L12 TiRh3, (111) surface plane, slab thickness = 6.6 Å | HSE06 | electron work function 4.68 eV
In6 Y1 [P4/nbm], (101) surface plane, slab thickness = 7.7 Å | TASK | electron work function 3.99 eV
Hf2 N7 Nb3 Zr2 [C2/m], (100) surface plane, slab thickness = 9.9 Å | r2SCAN+SOC | electron work function 3.08 eV
Au6 Ge1 Sr1 [R-3m], (11-20) surface plane, slab thickness = 13.7 Å | r2SCAN | electron work function 4.80 eV